We ran r2SCAN on the (11-23) surface of Ba3Ta2O8 (R-3m) and found that its surface energy is 0.64 J/m2.

We ran r2SCAN on Nb$_{3}$S$_{6}$V (P6$_{3}$22) and found that its bulk modulus is 98 GPa.

We ran PBEsol on GaZr3N2 (P63/mmc) and found that its resistivity at 300 K is 69.0 μΩ cm.

When betaI-CoLi$_{2}$O$_{4}$Si is calculated with r2SCAN+U, for one domain at 0 K, the size of the longitudinal piezoelectric coefficient d along c is 8.2 pC/N.

When NaScCl$_4$ (Pbcn) is calculated with r2SCAN, the lattice thermal conductivity along a at 300 K by the Boltzmann equation in r2SCAN is 0.63 W/(m K), the lattice thermal conductivity along b at 300 K by the Boltzmann equation in r2SCAN is 0.68 W/(m K), the lattice thermal conductivity along c at 300 K by the Boltzmann equation in r2SCAN is 1.10 W/(m K), the free path beyond which half of the heat is carried at 300 K by the Boltzmann equation in r2SCAN is 7.2 nm, the mean lattice thermal conductivity with one isotope of each element at 300 K by the Boltzmann equation in r2SCAN is 0.81 W/(m K) and the share of the heat-carrying phonons' scattering that is by four-phonon collisions at 300 K by the Boltzmann equation in r2SCAN is 16.0 %.

We ran r2SCAN on Cu$_{2}$GeMnS$_{4}$ (Pmn2$_{1}$) and found that its density is 4.18 g/cm³, its energy above competing phases is 0 meV/atom and its cohesive energy is 3.93 eV/atom. Experimentally, it has a density of 4.11 g/cm³ (orthorhombic, X-ray density).

When GdCuW2O8 (P-1) is calculated with r2SCAN+U (remark: without scattering by spins), the lattice thermal conductivity along a at 300 K by the Boltzmann equation in r2SCAN+U is 1.06 W/(m K), the lattice thermal conductivity along b at 300 K by the Boltzmann equation in r2SCAN+U is 1.24 W/(m K), the lattice thermal conductivity along c at 300 K by the Boltzmann equation in r2SCAN+U is 1.12 W/(m K), the lattice thermal conductivity in its best direction at 300 K by the Boltzmann equation in r2SCAN+U is 1.29 W/(m K) and the mean lattice thermal conductivity with one isotope of each element at 300 K by the Boltzmann equation in r2SCAN+U is 1.15 W/(m K).

We ran HSE06, on the structure from r2SCAN+U on Co$_{3}$Li$_{4}$Nb$_{2}$O$_{16}$Sn$_{3}$ (Cm) and found that its electronic permittivity is 3.92.

We ran r2SCAN+rVV10 on HgTe$_{3}$Y$_{4}$ (Cmmm) and found that its volume is 28.9 Å³/atom.

When Fe2WO6 (Pbcn) is calculated with Boltzmann equation in r2SCAN+U (remark: without scattering by spins), the ratio of the best direction's lattice thermal conductivity to the worst's at 300 K by the Boltzmann equation in r2SCAN+U is 1.77, the lattice thermal conductivity in its worst direction at 300 K by the Boltzmann equation in r2SCAN+U is 3.51 W/(m K) and the mean lattice thermal conductivity in r2SCAN+U at 300 K is 4.90 W/(m K).

When Nb$_{3}$O$_{6}$Zr (R$\bar{3}$) is calculated with HSE06, the theoretical least direct gap is 2.19 eV and the theoretical band gap with spin-orbit coupling is 1.93 eV.

When hexagonal GeSb4Te7 (P-3m1) is calculated with r2SCAN+D4, the formation energy is -0.11 eV/atom. Experimentally, it has a formation enthalpy of -135.32 kJ/mol (layered tetradymite-like, 298 K, silver-saturated, extrapolated from 455-505 K, EMF of galvanic cells).

When Ba$_{2}$Bi$_{2}$Sn (Immm) is calculated with r2SCAN+rVV10, the volume is 37.6 Å³/atom.

When Cu$_{2}$HgS$_{3}$SeSi (Cm) (gap: own, wavelength: 589, thickness: 500) is calculated with r2SCAN with independent particles and r2SCANh's gap, where absorption reaches 1 per μm, the photon energy at which absorption reaches 1 per μm is 1.32 eV.

When TeZn (F$\bar{4}$3m) is calculated with r2SCAN with the gap of HSE06, with independent particles, the highest principal refractive index at 1550 nm is 2.75.

When O$_{12}$P$_{2}$SScTa (Cc) is calculated with r2SCAN, the formation energy is -2.57 eV/atom.